Calculated properties

r²SCAN gives Zr2Cu (space group C2/m) a density of 6.99 g/cm^3, an energy above the convex hull of competing phases of 45 meV atom⁻¹, an E_coh of 5.17 eV per atom and a density of states at the Fermi level of 0.93 per eV per atom.
r²SCAN predicts that ScIn3S6 (space group I41/amd) has a density of 4.07 g/cm^3, an energy above the convex hull of competing phases of 24 meV atom⁻¹ and an E_coh of 4.00 eV per atom.
r²SCAN predicts that Li4Sr3Si2N6 (space group C2/m) has a density of 3.91 g/cm^3, an energy above the convex hull of competing phases of -17 meV atom⁻¹ and an E_coh of 4.39 eV per atom.
r2SCAN+rVV10 predicts that BiAsSe3 (space group R3m, no. 160) has a density of 6.65 g/cm^3, an energy above the convex hull of competing phases of 52 meV atom⁻¹ and an E_coh of 2.96 eV per atom.
vdW-DF3-opt2 gives Ga2AlTe3 (space group C2/m) a density of 4.96 g/cm^3 and an energy above the convex hull of competing phases of -1 meV atom⁻¹.
r²SCAN predicts that Ba2ZnTeO6 (space group Fm-3m, no. 225) has a density of 6.93 g/cm^3, an energy above the convex hull of competing phases of -41 meV atom⁻¹ and an E_coh of 4.69 eV per atom.
r²SCAN gives V5Pt (space group C2/m, no. 12) a density of 9.26 g/cm^3, an energy above the convex hull of competing phases of 50 meV atom⁻¹, an E_coh of 5.16 eV per atom and a density of states at the Fermi level of 0.65 per eV per atom.
r²SCAN gives YNi2Ge3 (space group I4/mmm) a density of 7.18 g/cm^3, an energy above the convex hull of competing phases of 12 meV atom⁻¹, an E_coh of 4.76 eV per atom and a density of states at the Fermi level of 0.48 per eV per atom.